According to GGA-PBEsol, LaYTi2O6 [P4/mmm] has a mean atomic volume of 12 Å^3/atom.
According to GLLB-SC, AlO4P [I-4, #82] has an electron effective mass of 0.61 m0.